First-principles data

NbB2/BeTe(110) Schottky junction
functional: r²SCAN with HSE06 band edges
remark: this method failed a lab check: a barrier's change between two contacts on one III–V crystal; this method failed a lab check: a barrier's change between two nitrides or other such compounds on Si or Ge
n-type SBH: 1.57 eV
p-type SBH: 0.839 eV

I4/mmm In(110)/Fm-3m CaO(100) interface
functional: r²SCAN+rVV10 with HSE06 band edges
remark: this method failed a lab check: a barrier's change between two metals on one substrate
n-type SBH: 2.04 eV
p-type SBH: 3.27 eV